HISS run on orthorhombic Mg3Gd2Ni2 [Cmmm, orthorhombic] finished: near-Fermi-level density of states (DOS, window half-width ≈ 0.2 eV) = 0.429 states/eV per atom, near-E_F spin polarization = 7.58 %, largest local spin magnetic moment μ_spin = 7.159 μB
PBEsol run on Ti2Ga3 [P4/m], (100) surface, 15.5 Å film finished: near-Fermi-level density of states (DOS, window half-width ≈ 0.2 eV) = 0.609 states/eV per atom
r2SCAN run on rhombohedral Ta2NbIn2Se6 [R32, rhombohedral], (10-11) surface, film thickness 10.1 Å finished: near-Fermi-level density of states (DOS, window half-width ≈ 0.2 eV) = 0.352 states/eV per atom
LDA run on Sc4RhNi2 [R-3m], (0001) surface, 14.4 Å film finished: near-Fermi-level density of states (DOS, window half-width ≈ 0.2 eV) = 0.637 states/eV per atom
LDA run on tetragonal Mg2Sc3Cu [P4/mmm, tetragonal], (110) surface, film thickness 9.2 Å finished: near-Fermi-level density of states (DOS, window half-width ≈ 0.2 eV) = 1.241 states/eV per atom
PBEsol run on tetragonal Ta5Fe [P4/mmm, tetragonal], (110) surface, film thickness 4.5 Å (remark: doubtful) finished: near-Fermi-level density of states (DOS, window half-width ≈ 0.2 eV) = 1.116 states/eV per atom
r2SCAN+SOC run on tetragonal TiTaWAl [P4mm, tetragonal] finished: near-Fermi-level density of states (DOS, window half-width ≈ 0.2 eV) = 0.511 states/eV per atom, mean magnitude of the group velocity on the Fermi surface = 3.198 10⁵ m/s
r2SCAN run on MgNiSn2 [Cmmm], (100) surface, 9.2 Å film (remark: doubtful) finished: near-Fermi-level density of states (DOS, window half-width ≈ 0.2 eV) = 0.581 states/eV per atom
r2SCAN+SOC run on CaAg3In [I4mm] finished: near-Fermi-level density of states (DOS, window half-width ≈ 0.2 eV) = 0.397 states/eV per atom
LDA run on hexagonal La2PdCuGe2 [P-6m2, hexagonal] finished: near-Fermi-level density of states (DOS, window half-width ≈ 0.2 eV) = 0.601 states/eV per atom
r2SCAN run on rhombohedral ZrTi2VN4 [R-3m, rhombohedral], (11-20) surface, film thickness 4.5 Å finished: near-Fermi-level density of states (DOS, window half-width ≈ 0.2 eV) = 0.492 states/eV per atom
HSE06 run on MAX-phase V2GaC, (11-20) surface, film thickness 4.4 Å finished: near-Fermi-level density of states (DOS, window half-width ≈ 0.2 eV) = 0.305 states/eV per atom